{"formula": "an adatom of Pt on free-standing monolayer 1T-ZrS2", "xc": "HSE06 hybrid DFT", "remark": "such sites, shapes and spins missed their lab check", "Pt atom height h relative to the outer atomic plane of the sheet at charge +1 [angstrom]": 0.54, "Pt Bader charge, charge state +1 [e]": -0.03, "total spin magnetization for charge state 0 [μ_B]": 0.0, "nearest-neighbor distance of the Pt atom (to S) in the 0 charge state [angstrom]": 2.33, "Pt atom height h relative to the outer atomic plane of the sheet at charge 0 [angstrom]": 0.53, "Pt Bader charge, charge state 0 [e]": -0.20}